First-principles data

Calculations on the reaction Ru(EtCp)(dmpd)* → Ru(CH3C(CH)CHC(CH2)CH3)(EtCp)* + H* on Ru(0001) precovered with 5.0 H per nm² (1.59 nm² cell, dmpd: 2,4-dimethylpentadienyl) with harmonic transition-state theory on rev-vdW-DF2 (remark: this method missed its lab check on clean surfaces' barriers; the search may have missed a lower arrangement of the layer; any barrier to entering the layer is left out; may be too fast, as any rise to the separated fragments isn't counted) yield a log₁₀ of the reaction probability per gas-surface collision at 300 °C, without blocking by the layer of 0.0.

Calculations on the reaction Mo(N(CH3)2)4* → Mo(N(CH3)2)3* + N(CH3)2* on Mo(110) precovered with 11.4 O per nm² (in-plane cell area 1.75 nm²) with harmonic transition-state theory on RPBE//rev-vdW-DF2 (remark: the layer has a lower arrangement that the search missed; the saddle has no imaginary mode on a rigid slab; the layer rearranges into a higher form than its reference, and a lower one may exist; getting through the layer probably has a higher barrier; may be too fast, as any rise to the separated fragments isn't counted) yield a log₁₀ of the reaction probability per gas-surface collision at 300 °C, without blocking by the layer of -27.8.